Computed values

formula  space group  system  method  remark  a_iso(¹⁷O) [MHz]  anisotropic ¹⁷O hyperfine coupling constant b (A∥ = a + 2b) [MHz]  ¹⁷O nuclear quadrupole coupling e²Qq/h [MHz]  local spin population from Voronoi analysis [electrons]
monoclinic HfO2  P21/c  Sn on Hf's site next to Y on Hf's site, charge 0, spin 1/2, about C1 symmetry, nucleus: O with 3 Hf at 2.16 to 2.20 Å and 1 O at 2.23 Å, with the most spin  PBEsol on HSE06 geometries  -  -33.6  -73.5  -6.93  0.469
sapphire (Al2O3)  -  Ca_Al-Ga_Al complex, charge 0, spin 1/2, about C1 symmetry, nucleus: O with 4 Al at 1.86 to 1.99 Å, 2.56 Å from the atom with the most spin  DD-PBE0 on HSE06 geometries  -  -5.68  -6.00  2.09  0.031
ordered Hf0.5Zr0.5O2  Pc, no. 7  point defect Fe_Hf, polar orthorhombic phase, Hf and Zr in alternate (001) planes, charge +1, spin 5/2, about C1 symmetry, nucleus: O with 1 Fe at 2.16 Å, 1 Hf at 2.29 Å and 1 Zr at 2.33 Å, 2.16 Å from the atom with the most spin  DD-PBE0 on HSE06 geometries  a lower, rearranged state exists  -18.3  -23.4  -13.5  0.917
monoclinic ZrO2  P21/c, no. 14  Ti_Zr-F_i complex, charge -2, spin 1/2, about C1 symmetry, nucleus: O with 1 Ti at 1.97 Å and 2 Zr at 2.06 to 2.10 Å, 1.97 Å from the atom with the most spin  PBEsol on HSE06 geometries  -  3.69  -0.32  -1.04  -0.002